Calculated properties

Crystal, Space group, Case, Method, Remark, Result
V2MoWO10, P-4, -, PBEsol+DMFT, not the ground state, largest long-lived d-shell local moment in the paramagnetic state 0.963 Bohr magnetons; max. d-shell μ_inst 1.607 Bohr magnetons
TaNbWSi6, Fmm2, -, PBEsol+DMFT, -, largest long-lived d-shell local moment in the paramagnetic state 0.018 Bohr magnetons; max. d-shell μ_inst 1.710 Bohr magnetons; effective mass enhancement 1.025
Sc2NiAs, Amm2, -2% biaxial strain parallel to (001), PBEsol+DMFT, -, largest long-lived d-shell local moment in the paramagnetic state 0.041 Bohr magnetons; max. d-shell μ_inst 1.018 Bohr magnetons; effective mass enhancement 1.069
Mo3S5Se, R3, -, PBEsol+DMFT, -, largest long-lived d-shell local moment in the paramagnetic state 0.032 Bohr magnetons; max. d-shell μ_inst 1.728 Bohr magnetons
Mn2GeTe4, I-42m, -, PBEsol+DMFT, -, largest long-lived d-shell local moment in the paramagnetic state 4.679 Bohr magnetons; max. d-shell μ_inst 4.716 Bohr magnetons
YScPd2, Fm-3m, -, PBEsol+DMFT, -, largest long-lived d-shell local moment in the paramagnetic state 0.020 Bohr magnetons; max. d-shell μ_inst 0.744 Bohr magnetons; effective mass enhancement 1.007
Nb2FePtSn2, I-42d, -, PBEsol+DMFT, -, largest long-lived d-shell local moment in the paramagnetic state 0.066 Bohr magnetons; max. d-shell μ_inst 1.736 Bohr magnetons
Sc2HfPd, P4/mmm, -, PBEsol+DMFT, -, largest long-lived d-shell local moment in the paramagnetic state 0.000 Bohr magnetons; max. d-shell μ_inst 0.737 Bohr magnetons; effective mass enhancement 1.001
Ti2Ag3, C2/m, -, PBEsol+DMFT, -, largest long-lived d-shell local moment in the paramagnetic state 0.738 Bohr magnetons; max. d-shell μ_inst 1.817 Bohr magnetons; effective mass enhancement 1.639
TiTa3Si2, Fmm2, -, PBEsol+DMFT, -, largest long-lived d-shell local moment in the paramagnetic state 0.097 Bohr magnetons; max. d-shell μ_inst 1.608 Bohr magnetons; effective mass enhancement 1.043
Fe5Ni, P4/mmm, -1.5% uniaxial strain along [001], PBEsol+DMFT, not the ground state, largest long-lived d-shell local moment in the paramagnetic state 1.881 Bohr magnetons; max. d-shell μ_inst 2.424 Bohr magnetons; effective mass enhancement 4.146
KMnF2Cl2, P4/mmm, -, PBEsol+DMFT, -, largest long-lived d-shell local moment in the paramagnetic state 4.064 Bohr magnetons; max. d-shell μ_inst 4.145 Bohr magnetons
Ta3W2Ti, P3m1, -, PBEsol+DMFT, -, largest long-lived d-shell local moment in the paramagnetic state 0.216 Bohr magnetons; max. d-shell μ_inst 1.601 Bohr magnetons; effective mass enhancement 1.057
MnCo2Al, Fm-3m, +0.8% biaxial strain in the (001) plane, PBEsol+DMFT, -, largest long-lived d-shell local moment in the paramagnetic state 3.234 Bohr magnetons; max. d-shell μ_inst 3.458 Bohr magnetons
NiZrF6, R-3, -, PBEsol+DMFT, -, largest long-lived d-shell local moment in the paramagnetic state 1.927 Bohr magnetons; max. d-shell μ_inst 1.946 Bohr magnetons
Cu2MoBr6, R-3, "+2.4% equibiaxial strain in (0001), other strain components zero", PBEsol+DMFT, -, largest long-lived d-shell local moment in the paramagnetic state 2.244 Bohr magnetons; max. d-shell μ_inst 2.670 Bohr magnetons
VSiC2, Pmn21, -, PBEsol+DMFT, -, largest long-lived d-shell local moment in the paramagnetic state 0.269 Bohr magnetons; max. d-shell μ_inst 1.700 Bohr magnetons; effective mass enhancement 1.236
MnFeIr6Al4, C2/m, -, PBEsol+DMFT, -, largest long-lived d-shell local moment in the paramagnetic state 3.749 Bohr magnetons; max. d-shell μ_inst 3.884 Bohr magnetons
SrIrFeGe2, I-4m2, -, PBEsol+DMFT, -, largest long-lived d-shell local moment in the paramagnetic state 1.208 Bohr magnetons; max. d-shell μ_inst 2.064 Bohr magnetons; effective mass enhancement 2.174
Ni3PtSi8, Pm-3m, -, PBEsol+DMFT, -, largest long-lived d-shell local moment in the paramagnetic state 0.000 Bohr magnetons; max. d-shell μ_inst 0.971 Bohr magnetons; effective mass enhancement 1.044
ScNb2Mn3, P4/mmm, at a pressure of 8 GPa, PBEsol+DMFT, doubtful: the result may owe much to the strain of another method's geometry, largest long-lived d-shell local moment in the paramagnetic state 0.483 Bohr magnetons; max. d-shell μ_inst 1.950 Bohr magnetons; effective mass enhancement 1.471
ScIrCoGa, F-43m, -, PBEsol+DMFT, -, largest long-lived d-shell local moment in the paramagnetic state 0.183 Bohr magnetons; max. d-shell μ_inst 1.432 Bohr magnetons; effective mass enhancement 1.384
Ta2TiN3, Cm, -, PBEsol+DMFT, -, largest long-lived d-shell local moment in the paramagnetic state 0.196 Bohr magnetons; max. d-shell μ_inst 1.436 Bohr magnetons; effective mass enhancement 1.116
TiNb3, P4/nmm, -, PBEsol+DMFT, -, largest long-lived d-shell local moment in the paramagnetic state 0.285 Bohr magnetons; max. d-shell μ_inst 1.759 Bohr magnetons; effective mass enhancement 1.164
AlGaV2O8, C2/m, -, PBEsol+DMFT, -, largest long-lived d-shell local moment in the paramagnetic state 0.000 Bohr magnetons; max. d-shell μ_inst 1.474 Bohr magnetons
L21 TaCo2Al, -, -2.25% [110] uniaxial strain, PBEsol+DMFT, -, largest long-lived d-shell local moment in the paramagnetic state 0.474 Bohr magnetons; max. d-shell μ_inst 1.451 Bohr magnetons; effective mass enhancement 1.837
fluorite-type cobalt disilicide, Fm-3m, -, PBEsol+DMFT, -, largest long-lived d-shell local moment in the paramagnetic state 0.000 Bohr magnetons; max. d-shell μ_inst 1.274 Bohr magnetons; effective mass enhancement 1.106
HfTaNb, P3m1, -, PBEsol+DMFT, -, largest long-lived d-shell local moment in the paramagnetic state 0.143 Bohr magnetons; max. d-shell μ_inst 1.740 Bohr magnetons; effective mass enhancement 1.054
NiAl2, Fm-3m, -, PBEsol+DMFT, -, largest long-lived d-shell local moment in the paramagnetic state 0.016 Bohr magnetons; max. d-shell μ_inst 0.925 Bohr magnetons; effective mass enhancement 1.059
Ca2Rh3As, R-3m, -, PBEsol+DMFT, -, largest long-lived d-shell local moment in the paramagnetic state 0.044 Bohr magnetons; max. d-shell μ_inst 1.089 Bohr magnetons; effective mass enhancement 1.117
SrCrGe, P4/nmm, -, PBEsol+DMFT, not the ground state, largest long-lived d-shell local moment in the paramagnetic state 3.399 Bohr magnetons; max. d-shell μ_inst 3.674 Bohr magnetons
Ti2TaBi, P4/mmm, -, PBEsol+DMFT, -, largest long-lived d-shell local moment in the paramagnetic state 0.160 Bohr magnetons; max. d-shell μ_inst 1.650 Bohr magnetons; effective mass enhancement 1.153